Relaxed structures from a DFT study of NH2NH adsorbed on Ru(10-15) precovered with 1.8 PhEt per nm²

They can include metastable forms and reference structures, such as a clean host or a free molecule. Learned potentials proposed many of the starting structures, and made any amorphous part.

A slab (C24H33N2Ru100), relaxed in rev-vdW-DF2 with the first 50 atoms held:
159
Lattice="14.2115 0 0 -6.4626 11.9131 0 0 0 25" pbc="T T F"
Ru 7.378 0.919 6
Ru 6.086 3.301 6
Ru 4.793 5.684 6
Ru 3.501 8.067 6
Ru 2.208 10.449 6
Ru 0.273 0.148 6.134
Ru -1.02 2.53 6.134
Ru -2.312 4.913 6.134
Ru -3.605 7.296 6.134
Ru -4.897 9.678 6.134
Ru 4.793 1.058 6.803
Ru 3.501 3.441 6.803
Ru 2.208 5.824 6.803
Ru 0.916 8.206 6.803
Ru -0.377 10.589 6.803
Ru 11.899 0.287 6.937
Ru 10.607 2.67 6.937
Ru 9.314 5.053 6.937
Ru 8.022 7.435 6.937
Ru 6.729 9.818 6.937
Ru 2.208 1.198 7.607
Ru 0.916 3.581 7.607
Ru -0.377 5.963 7.607
Ru -1.669 8.346 7.607
Ru -2.962 10.729 7.607
Ru 9.314 0.427 7.741
Ru 8.022 2.81 7.741
Ru 6.729 5.192 7.741
Ru 5.437 7.575 7.741
Ru 4.144 9.957 7.741
Ru -0.377 1.338 8.411
Ru -1.669 3.72 8.411
Ru -2.962 6.103 8.411
Ru -4.254 8.485 8.411
Ru -5.547 10.868 8.411
Ru 6.729 0.567 8.544
Ru 5.437 2.949 8.544
Ru 4.144 5.332 8.544
Ru 2.852 7.714 8.544
Ru 1.559 10.097 8.544
Ru 11.25 1.477 9.214
Ru 9.957 3.86 9.214
Ru 8.665 6.242 9.214
Ru 7.372 8.625 9.214
Ru 6.08 11.008 9.214
Ru 4.144 0.706 9.348
Ru 2.852 3.089 9.348
Ru 1.559 5.471 9.348
Ru 0.267 7.854 9.348
Ru -1.026 10.237 9.348
Ru 8.668 1.621 10.013
Ru 7.372 3.998 10.026
Ru 6.085 6.385 10.007
Ru 4.794 8.773 10.005
Ru 3.504 11.148 10.007
Ru 1.574 0.857 10.131
Ru 0.279 3.232 10.117
Ru -1.016 5.615 10.13
Ru -2.308 7.996 10.131
Ru -3.604 10.377 10.114
Ru 6.081 1.753 10.776
Ru 4.794 4.144 10.775
Ru 3.504 6.529 10.779
Ru 2.209 8.904 10.783
Ru 0.904 11.295 10.783
Ru 11.898 3.368 10.948
Ru 9.304 8.127 10.918
Ru 8.016 10.504 10.922
Ru 13.173 0.995 10.952
Ru 10.598 5.731 10.958
Ru 3.468 1.891 11.611
Ru 2.189 4.261 11.65
Ru 0.896 6.653 11.634
Ru -0.398 9.045 11.621
Ru -1.695 11.412 11.638
Ru 10.577 1.104 11.72
Ru 9.293 3.51 11.703
Ru 8 5.879 11.712
Ru 6.695 8.257 11.737
Ru 5.411 10.642 11.731
Ru 0.893 2.006 12.327
Ru -0.364 4.426 12.313
Ru -1.689 6.768 12.328
Ru -4.312 11.586 12.329
Ru -3.004 9.19 12.375
Ru 2.842 10.789 12.448
Ru 7.993 1.206 12.461
Ru 5.385 6.032 12.45
Ru 4.09 8.401 12.467
Ru 6.704 3.642 12.568
Ru 10.01 6.984 13.126
Ru 8.654 9.369 13.124
Ru 7.405 11.735 13.065
Ru 12.622 2.185 13.17
Ru 11.329 4.564 13.165
Ru 2.869 6.232 13.211
Ru 5.452 1.321 13.274
Ru 4.099 3.875 13.309
Ru 1.598 8.539 13.265
Ru 0.31 10.954 13.281
H 9.915 1.753 14.633
C -3.046 9.313 14.602
C 6.645 4.276 14.726
H 8.251 2.826 14.824
C 7.172 2.953 14.765
H 7.346 5.114 14.79
H -2.075 9.789 14.791
N 1.006 9.756 14.849
C -4.223 10.149 14.828
C 10.794 2.365 14.853
H 0.849 4.547 14.933
C -3.177 7.892 14.927
H -4.058 11.232 14.927
C 10.643 3.783 15.06
H 5.888 9.543 15.128
C 11.999 1.686 15.175
C 6.343 1.829 15.167
C 5.262 4.535 15.158
H -0.343 6.692 15.21
H 5.481 6.67 15.176
C 9.763 7.329 15.25
H -2.265 7.365 15.2
C 8.599 8.189 15.213
H 9.657 4.189 15.3
C 8.734 9.615 15.271
H 2.871 10.267 15.318
H 7.609 11.451 15.271
H 11.986 0.613 15.367
C 4.942 2.059 15.354
C -1.031 2.478 15.359
C 4.423 3.409 15.422
C -2.387 4.541 15.374
H 2.969 6.323 15.368
H 0.243 9.317 15.382
C -1.122 3.899 15.454
H 7.633 7.746 15.457
H 6.83 0.963 15.622
H -0.093 2.001 15.646
H 4.326 1.264 15.785
C 0.14 4.659 15.784
H -2.485 5.544 15.782
C 5.069 5.88 15.834
H 9.686 6.37 15.769
N 1.985 10.177 15.835
H 3.467 3.561 15.932
C 7.688 10.514 15.891
C -0.024 6.138 16.109
C 6.305 9.896 16.085
H 1.738 11.129 16.144
C 3.659 6.26 16.246
H 0.933 6.572 16.427
H 5.609 10.635 16.511
H 0.628 4.135 16.628
H 5.71 5.872 16.741
H 3.634 7.256 16.711
H 6.344 9.05 16.788
H 3.214 5.534 16.943
H -0.751 6.306 16.919
H 8.073 10.879 16.864

A slab (C24H33N2Ru100), relaxed in rev-vdW-DF2 with the first 50 atoms held:
159
Lattice="14.2115 0 0 -6.4626 11.9131 0 0 0 25" pbc="T T F"
Ru 7.378 0.919 6
Ru 6.086 3.301 6
Ru 4.793 5.684 6
Ru 3.501 8.067 6
Ru 2.208 10.449 6
Ru 0.273 0.148 6.134
Ru -1.02 2.53 6.134
Ru -2.312 4.913 6.134
Ru -3.605 7.296 6.134
Ru -4.897 9.678 6.134
Ru 4.793 1.058 6.803
Ru 3.501 3.441 6.803
Ru 2.208 5.824 6.803
Ru 0.916 8.206 6.803
Ru -0.377 10.589 6.803
Ru 11.899 0.287 6.937
Ru 10.607 2.67 6.937
Ru 9.314 5.053 6.937
Ru 8.022 7.435 6.937
Ru 6.729 9.818 6.937
Ru 2.208 1.198 7.607
Ru 0.916 3.581 7.607
Ru -0.377 5.963 7.607
Ru -1.669 8.346 7.607
Ru -2.962 10.729 7.607
Ru 9.314 0.427 7.741
Ru 8.022 2.81 7.741
Ru 6.729 5.192 7.741
Ru 5.437 7.575 7.741
Ru 4.144 9.957 7.741
Ru -0.377 1.338 8.411
Ru -1.669 3.72 8.411
Ru -2.962 6.103 8.411
Ru -4.254 8.485 8.411
Ru -5.547 10.868 8.411
Ru 6.729 0.567 8.544
Ru 5.437 2.949 8.544
Ru 4.144 5.332 8.544
Ru 2.852 7.714 8.544
Ru 1.559 10.097 8.544
Ru 11.25 1.477 9.214
Ru 9.957 3.86 9.214
Ru 8.665 6.242 9.214
Ru 7.372 8.625 9.214
Ru 6.08 11.008 9.214
Ru 4.144 0.706 9.348
Ru 2.852 3.089 9.348
Ru 1.559 5.471 9.348
Ru 0.267 7.854 9.348
Ru -1.026 10.237 9.348
Ru 8.67 1.619 10.009
Ru 7.379 4.005 10.004
Ru 6.094 6.383 10.012
Ru 4.791 8.762 10.004
Ru 3.496 11.151 10.011
Ru 1.567 0.845 10.128
Ru 0.274 3.239 10.114
Ru -1.011 5.622 10.137
Ru -2.306 7.995 10.119
Ru -3.599 10.386 10.134
Ru 6.078 1.762 10.786
Ru 4.803 4.136 10.771
Ru 3.494 6.524 10.778
Ru 2.205 8.909 10.768
Ru 0.911 11.287 10.778
Ru 13.175 0.983 10.916
Ru 11.892 3.361 10.922
Ru 9.316 8.131 10.949
Ru 10.585 5.764 10.956
Ru 8.011 10.492 10.96
Ru 3.475 1.867 11.645
Ru 2.182 4.268 11.629
Ru -0.406 9.018 11.626
Ru -1.694 11.412 11.649
Ru 10.59 1.115 11.722
Ru 9.292 3.495 11.729
Ru 7.999 5.864 11.711
Ru 0.887 6.652 11.655
Ru 6.697 8.28 11.702
Ru 5.419 10.641 11.702
Ru -0.429 4.438 12.336
Ru -1.707 6.777 12.339
Ru -2.945 9.194 12.319
Ru -4.293 11.52 12.338
Ru 0.875 2.043 12.356
Ru 4.112 8.421 12.435
Ru 7.964 1.277 12.451
Ru 6.712 3.607 12.456
Ru 5.366 6.012 12.511
Ru 2.849 10.801 12.557
Ru 12.52 2.223 13.134
Ru 11.28 4.591 13.072
Ru 7.414 11.762 13.124
Ru 5.469 1.438 13.215
Ru 4.167 3.753 13.221
Ru 2.919 6.152 13.223
Ru 10.013 6.952 13.172
Ru 8.713 9.321 13.171
Ru 1.596 8.492 13.284
Ru 0.234 10.984 13.285
N 4.621 6.051 14.518
H 7.131 6.559 14.483
C 0.939 2.152 14.562
H 9.699 0.607 14.744
H 1.947 2.554 14.73
C 3.463 10.359 14.691
H 4.554 10.42 14.732
C 2.707 11.567 14.711
C -0.177 3.064 14.75
H 0.055 4.141 14.793
C 8.008 7.139 14.78
C 0.713 0.746 14.904
C 7.857 8.547 15.01
N 4.726 4.717 15.089
C 9.199 6.44 15.109
H 6.854 8.959 15.146
C 2.828 9.095 15.067
H -1.951 9.235 15.089
C 1.308 11.546 15.116
H 1.589 0.168 15.189
C 13.62 0.278 15.249
C 12.758 2.635 15.247
H 11.744 4.543 15.217
H 4.907 6.767 15.201
C 12.519 1.222 15.255
H 9.169 5.36 15.252
H -3.001 11.433 15.318
H 9.872 2.818 15.355
H 5.691 4.496 15.373
C -3.838 7.216 15.392
H 3.474 8.29 15.428
C 1.44 9.048 15.407
C 9.024 9.289 15.408
C 0.683 10.285 15.368
H 7.345 0.548 15.538
C -3.935 8.634 15.523
H 11.554 0.856 15.604
H -2.923 6.73 15.734
H -0.144 7.658 15.827
H -5.292 10.289 15.818
H 7.023 11.244 15.78
C 11.823 3.638 15.886
H 4.084 4.594 15.883
C -2.68 9.368 15.915
H -0.28 10.283 15.877
H 1.477 6.98 15.97
C 0.876 7.88 16.188
C -2.811 10.852 16.235
C 10.432 3.131 16.252
H -1.878 11.242 16.669
H 9.857 3.923 16.752
H -1.892 4.04 16.792
H -2.245 8.831 16.779
H 10.487 2.281 16.949
H -3.61 11.052 16.965
C 0.85 8.145 17.701
H 0.229 9.021 17.941
H 1.864 8.341 18.082
H 0.441 7.28 18.243

A slab (C24H33N2Ru100), relaxed in rev-vdW-DF2 with the first 50 atoms held:
159
Lattice="14.2115 0 0 -6.4626 11.9131 0 0 0 25" pbc="T T F"
Ru 7.378 0.919 6
Ru 6.086 3.301 6
Ru 4.793 5.684 6
Ru 3.501 8.067 6
Ru 2.208 10.449 6
Ru 0.273 0.148 6.134
Ru -1.02 2.53 6.134
Ru -2.312 4.913 6.134
Ru -3.605 7.296 6.134
Ru -4.897 9.678 6.134
Ru 4.793 1.058 6.803
Ru 3.501 3.441 6.803
Ru 2.208 5.824 6.803
Ru 0.916 8.206 6.803
Ru -0.377 10.589 6.803
Ru 11.899 0.287 6.937
Ru 10.607 2.67 6.937
Ru 9.314 5.053 6.937
Ru 8.022 7.435 6.937
Ru 6.729 9.818 6.937
Ru 2.208 1.198 7.607
Ru 0.916 3.581 7.607
Ru -0.377 5.963 7.607
Ru -1.669 8.346 7.607
Ru -2.962 10.729 7.607
Ru 9.314 0.427 7.741
Ru 8.022 2.81 7.741
Ru 6.729 5.192 7.741
Ru 5.437 7.575 7.741
Ru 4.144 9.957 7.741
Ru -0.377 1.338 8.411
Ru -1.669 3.72 8.411
Ru -2.962 6.103 8.411
Ru -4.254 8.485 8.411
Ru -5.547 10.868 8.411
Ru 6.729 0.567 8.544
Ru 5.437 2.949 8.544
Ru 4.144 5.332 8.544
Ru 2.852 7.714 8.544
Ru 1.559 10.097 8.544
Ru 11.25 1.477 9.214
Ru 9.957 3.86 9.214
Ru 8.665 6.242 9.214
Ru 7.372 8.625 9.214
Ru 6.08 11.008 9.214
Ru 4.144 0.706 9.348
Ru 2.852 3.089 9.348
Ru 1.559 5.471 9.348
Ru 0.267 7.854 9.348
Ru -1.026 10.237 9.348
Ru 8.666 1.617 10.032
Ru 7.373 4.003 10.01
Ru 6.093 6.387 10.01
Ru 4.798 8.765 9.996
Ru 3.499 11.155 10.014
Ru 1.569 0.85 10.116
Ru 0.286 3.232 10.127
Ru -1.018 5.618 10.118
Ru -2.306 7.996 10.137
Ru -3.604 10.379 10.132
Ru 6.074 1.763 10.786
Ru 4.806 4.141 10.775
Ru 3.504 6.528 10.776
Ru 2.199 8.904 10.789
Ru 0.919 11.292 10.762
Ru 11.871 3.372 10.943
Ru 10.605 5.74 10.937
Ru 8.018 10.521 10.932
Ru 13.178 0.965 10.954
Ru 9.298 8.126 10.951
Ru 3.47 1.878 11.642
Ru 2.185 4.273 11.623
Ru 0.89 6.653 11.643
Ru -0.411 9.03 11.637
Ru -1.709 11.398 11.613
Ru 10.595 1.122 11.71
Ru 9.293 3.492 11.721
Ru 7.985 5.879 11.721
Ru 6.707 8.256 11.705
Ru 5.404 10.653 11.717
Ru 0.868 2.037 12.325
Ru -0.387 4.377 12.305
Ru -1.658 6.789 12.339
Ru -3.004 9.178 12.334
Ru -4.245 11.579 12.334
Ru 4.091 8.442 12.443
Ru 6.712 3.645 12.453
Ru 5.384 6.029 12.527
Ru 2.811 10.751 12.456
Ru 7.978 1.258 12.57
Ru 12.614 2.217 13.072
Ru 10.027 6.971 13.146
Ru 8.688 9.358 13.128
Ru 4.123 3.793 13.222
Ru 11.342 4.56 13.191
Ru 2.917 6.213 13.224
Ru 1.613 8.55 13.215
Ru 7.395 11.752 13.193
Ru 5.37 1.426 13.273
Ru 0.275 10.857 13.289
N 4.602 6.122 14.508
C 8.468 0.84 14.738
H 5.63 9.603 14.689
H 9.544 1.001 14.776
C 7.619 1.974 14.825
H 0.619 4.637 14.844
H -0.95 6.437 14.849
H 8.075 2.962 14.905
C -1.986 6.082 14.889
C 6.602 10.073 14.876
H 8.559 4.92 15.035
C -3.027 7.091 15.046
N 4.671 4.797 15.1
C 9.598 5.253 15.074
C 7.743 9.219 15.071
C -5.157 11.291 15.096
C 1.49 11.429 15.097
H -4.181 11.79 15.107
C 6.226 1.819 15.197
C 10.634 4.277 15.236
H 4.853 6.853 15.184
C -5.19 9.853 15.217
C 6.604 11.459 15.216
H 4.499 11.553 15.16
C 0.14 0.179 15.305
C 5.699 0.483 15.307
H 11.724 1.229 15.26
C -2.209 4.715 15.275
C 9.846 6.649 15.269
H -2.71 8.104 15.3
H 7.558 8.176 15.328
H 0.533 8.375 15.297
H -1.125 2.863 15.369
H 5.623 4.603 15.44
H 2.222 10.678 15.403
C 0.113 11.241 15.43
H 10.375 3.253 15.52
H 0.245 1.219 15.617
H -4.325 9.342 15.638
C 11.781 0.191 15.65
H 4.691 0.364 15.72
H 5.725 2.631 15.723
H 9.098 7.272 15.749
C -1.133 3.846 15.89
C 0.279 4.418 15.874
H 3.999 4.702 15.874
H -1.423 9.852 15.927
H 0.989 3.691 16.297
C 0.439 8.821 16.312
C -0.401 10.091 16.274
H 0.347 5.347 16.462
H 1.454 9.002 16.697
H -1.433 3.623 16.933
H -0.035 8.062 16.953
C 11.597 0.194 17.171
H -0.517 10.47 17.31
H 10.63 0.642 17.447
H 5.162 11.081 17.57
H 12.395 0.768 17.667

A slab (C24H33N2Ru100), relaxed in rev-vdW-DF2 with the first 50 atoms held:
159
Lattice="14.2115 0 0 -6.4626 11.9131 0 0 0 25" pbc="T T F"
Ru 7.378 0.919 6
Ru 6.086 3.301 6
Ru 4.793 5.684 6
Ru 3.501 8.067 6
Ru 2.208 10.449 6
Ru 0.273 0.148 6.134
Ru -1.02 2.53 6.134
Ru -2.312 4.913 6.134
Ru -3.605 7.296 6.134
Ru -4.897 9.678 6.134
Ru 4.793 1.058 6.803
Ru 3.501 3.441 6.803
Ru 2.208 5.824 6.803
Ru 0.916 8.206 6.803
Ru -0.377 10.589 6.803
Ru 11.899 0.287 6.937
Ru 10.607 2.67 6.937
Ru 9.314 5.053 6.937
Ru 8.022 7.435 6.937
Ru 6.729 9.818 6.937
Ru 2.208 1.198 7.607
Ru 0.916 3.581 7.607
Ru -0.377 5.963 7.607
Ru -1.669 8.346 7.607
Ru -2.962 10.729 7.607
Ru 9.314 0.427 7.741
Ru 8.022 2.81 7.741
Ru 6.729 5.192 7.741
Ru 5.437 7.575 7.741
Ru 4.144 9.957 7.741
Ru -0.377 1.338 8.411
Ru -1.669 3.72 8.411
Ru -2.962 6.103 8.411
Ru -4.254 8.485 8.411
Ru -5.547 10.868 8.411
Ru 6.729 0.567 8.544
Ru 5.437 2.949 8.544
Ru 4.144 5.332 8.544
Ru 2.852 7.714 8.544
Ru 1.559 10.097 8.544
Ru 11.25 1.477 9.214
Ru 9.957 3.86 9.214
Ru 8.665 6.242 9.214
Ru 7.372 8.625 9.214
Ru 6.08 11.008 9.214
Ru 4.144 0.706 9.348
Ru 2.852 3.089 9.348
Ru 1.559 5.471 9.348
Ru 0.267 7.854 9.348
Ru -1.026 10.237 9.348
Ru 8.664 1.612 10.03
Ru 7.376 4.002 10.008
Ru 6.095 6.389 10.011
Ru 4.803 8.762 10
Ru 3.498 11.153 10.005
Ru 1.571 0.851 10.118
Ru 0.28 3.235 10.134
Ru -1.02 5.607 10.126
Ru -2.307 7.995 10.116
Ru -3.598 10.387 10.129
Ru 6.086 1.76 10.781
Ru 4.804 4.138 10.774
Ru 3.499 6.526 10.77
Ru 2.201 8.905 10.783
Ru 0.911 11.287 10.778
Ru 10.588 5.744 10.917
Ru 9.306 8.12 10.923
Ru 13.192 0.985 10.951
Ru 11.89 3.344 10.959
Ru 8.004 10.525 10.953
Ru 3.476 1.871 11.649
Ru 2.18 4.27 11.63
Ru 0.874 6.653 11.643
Ru -0.4 9.033 11.642
Ru -1.703 11.41 11.606
Ru 10.584 1.126 11.702
Ru 9.285 3.493 11.721
Ru 7.992 5.863 11.742
Ru 6.71 8.27 11.724
Ru 5.413 10.636 11.712
Ru 0.929 2.048 12.316
Ru -0.405 4.38 12.333
Ru -3.013 9.204 12.326
Ru -4.281 11.533 12.329
Ru 6.712 3.639 12.447
Ru -1.717 6.801 12.369
Ru 4.103 8.441 12.438
Ru 2.828 10.752 12.446
Ru 5.375 6.035 12.515
Ru 7.985 1.246 12.588
Ru 11.295 4.593 13.127
Ru 9.946 6.988 13.131
Ru 8.704 9.353 13.066
Ru 12.624 2.179 13.168
Ru 4.134 3.8 13.225
Ru 2.908 6.205 13.216
Ru 1.628 8.546 13.209
Ru 7.451 11.71 13.17
Ru 5.379 1.452 13.289
Ru 0.303 10.822 13.295
N 4.592 6.152 14.492
C -1.705 6.933 14.586
H 4.695 11.363 14.589
C 12.055 0.021 14.835
C 8.413 0.567 14.792
C 7.78 1.841 14.803
H -0.73 7.405 14.753
C -2.883 7.762 14.82
H 9.499 0.543 14.867
H 2.153 2.096 14.917
H 8.401 2.739 14.882
C -1.819 5.512 14.905
H -2.726 8.845 14.919
C 11.95 1.437 15.073
N 4.697 4.834 15.087
H -0.894 4.99 15.148
H 7.259 7.174 15.101
C 6.37 1.933 15.169
C 9.96 5.789 15.222
H 4.856 6.892 15.154
C 6.767 11.201 15.152
C 1.246 11.262 15.216
H 10.979 1.87 15.321
C 11.132 4.939 15.254
C 10.08 7.218 15.271
H 8.976 9.06 15.328
H 6.711 10.125 15.316
C 0.223 0.031 15.381
C 5.619 0.731 15.361
C -1.047 2.149 15.379
H 1.134 4.268 15.41
H 5.661 4.667 15.407
H 1.395 8.287 15.394
C -0.18 11.359 15.37
C 0.189 1.451 15.477
H 9.002 5.335 15.48
H 3.054 10.146 15.523
H 6.022 2.852 15.637
H -5.326 11.427 15.68
H 4.621 0.794 15.808
C 1.484 2.151 15.806
H -1.103 3.159 15.778
H 11.071 3.984 15.781
H -0.721 10.52 15.819
H 4.045 4.729 15.877
C 9.044 8.108 15.921
C 2.08 10.285 16.027
C 7.652 7.5 16.079
C 1.378 3.605 16.256
C 1.48 8.915 16.314
H 6.957 8.239 16.508
H 1.994 1.551 16.582
H 2.343 3.939 16.669
H 7.674 6.637 16.764
H 0.475 8.972 16.758
H 9.424 8.431 16.91
H 2.125 8.348 17.001
H 2.3 10.781 16.995
H 0.63 3.744 17.052
